the C-for-Ge substitution at plane 3, site 1 (4-fold coordinated by Ge) in a-Ni0.50Ge0.50-on-Ge contact sample 1 was studied in r2SCAN (VASP, relaxed), where its energy of segregation from the bulk equals 0.0201 eV, its electron injection barrier shift equals -0.0084 eV and its dopant-induced volume change equals -15.9 Å3. Within PET-MAD (a learned potential), the ruthenium (10-13) grain boundary interstitially co-doped with carbon (sites 1 and 3) and oxygen (site 2) is found to have an energy of segregation per defect of -0.582 eV, a grain boundary formation energy of -0.631 J/m² and a GB expansion eGB of 0.845 angstrom. Ge diffusion via the O–Si⁴⁺–Se_O path at the Si(110)/SiO2 interface (model D, site 12, ∠Si–O–Si = 128°, 127°) was studied in r2SCAN (CP2K, relaxed, arrangements: 3), where its E_f (relative to the atom in c-Si) equals 3.53 eV and its final-state energy relative to the initial state of the hop equals -0.587 eV. a Σ11(113) CSL boundary in Rh decorated with P in interstice 1 and H in interstice 2 was studied in r2SCAN (our DFT code, on a learned potential's structure, coarse mesh), where its energy of segregation per defect equals -0.49 eV and its grain boundary formation energy equals -0.809 J/m². Within PET-MAD (a learned potential), the (11-22) grain boundary of ruthenium is found to have a grain boundary formation energy of 0.535 J/m² and a GB expansion eGB of 0.143 angstrom. Within HSE06 + spin-orbit coupling, S for Si in plane 4 (site 3, with 2 Ge and 2 Si as neighbours) at a contact of amorphous Ti0.50(Si,Ge)0.50 on Si0.5Ge0.5, wide sample 3 is found to have an energy of segregation from the bulk of -1.39 eV and an electron injection barrier shift of -0.367 eV. the oxygen jump along the CH2-Si⁴⁺-CH2 linkage in model A of the interface between (001) silicon and SiO2, strained by +7.0% (each CH2 in place of oxygen, around site 5, Si-O-Si bond angles of 131° and 146°) was studied in PET-MAD (a learned potential), where its final-state energy relative to the initial state of the hop equals 0.829 eV and its migration barrier Em equals 3.08 eV. Within HSE06 (CP2K, on relaxed structures), Si migration along O-Si⁴⁺-O at the Si(001)/SiO2 interface (model A, around site 16, Si-O-Si angles 140° and 162°) is found to have an E_f (relative to the atom in c-Si) of 2.72 eV and a final-state energy relative to the initial state of the hop of 1.14 eV. Within r2SCAN (VASP, relaxed), the S-for-Si substitution at plane 2, site 1 (4-fold coordinated by Si) in a-Ti0.50Si0.50-on-Si contact sample 23 is found to have an energy of segregation from the bulk of -0.992 eV, an electron injection barrier shift of -0.384 eV and a dopant-induced volume change of 0.369 Å3. the P-for-Si substitution at plane 3, site 1 (4-fold coordinated by Si) in a-Zr0.50Si0.50-on-Si contact sample 3 was studied in a tunnelling model on r2SCAN (VASP, relaxed), where its log₁₀(ρc in Ω·cm²) equals -9.54. Within HSE06 (VASP, on relaxed structures), Si(001)/SiO2 interface model A, Si migration path CH2-Si(4+)-O (one O replaced by CH2, around #7, Si-O-Si 131 and 134 deg) is found to have an E_f (relative to the atom in c-Si) of 4.78 eV and a final-state energy relative to the initial state of the hop of -1.33 eV. Within LDA (SIESTA, on a learned potential's structure, single-ζ), a Σ5(210) Cu grain boundary with C at interstitial site 3 and S at the loose substitutional site is found to have a specific grain boundary resistance of 1.848 fΩ m².